[DFT-HSE06] tetragonal magnesium orthotitanate: formation energy = -3.07 eV/atom; vs experiment: Mg2TiO4 (Fd-3m): formation enthalpy = -2163.3 kJ/mol (298 K)